crystal & case & method & remark & C_Q (e²qQ/h) of ¹⁷O [MHz] & η$_Q$ \\
\hline
amorphous In-Ga-Zn oxide (In:Ga:Zn = 1:2:1) & O atom (bonded to 1 In, 1 Ga and 1 Zn; to 1 In, 1 Ga and 2 Zn without the defect; 3.92 Å from the defect) at an O vacancy holding two H (charge 0; as two H on metals; the missing O was bonded to 1 In, 2 Ga and 1 Zn; nearest metals Ga at 1.8 Å, Ga at 2.1 Å, In at 2.1 Å, Zn at 2.6 Å and Zn at 3.6 Å) & r²SCAN & such values missed their lab check; a learned potential made the glass & -4.52 & 0.30 \\